amorphous SiO2 with 4.1 OH/nm², reaction Ru(tmm)(CO)3 → Ru(tmm)(CO)2* + CO (Ru(tmm)(CO)3 = tricarbonyl(trimethylenemethane)ruthenium) at a full inhibitor layer of HCOOH (bound by HCOOH + OH* → CHO2* + H2O; 4.1 per nm²), less one molecule per cell,, 1.45 nm² surface unit cell; HSE06-D3(BJ)//r2SCAN+rVV10 (remark: not checked against measurements; one patch of a glass that a learned potential made; the slab has a lower form); TS energy relative to separated reactants 1.29 eV; activation energy from the adsorbed state 1.88 eV; transition-state destabilization by the inhibitor (positive if raised), inhibited minus uninhibited surface at their respective best sites 0.35 eV; energy of the adsorbed products relative to the separated reactants 1.08 eV; overall energy change of reaction from isolated reactants to isolated products 1.28 eV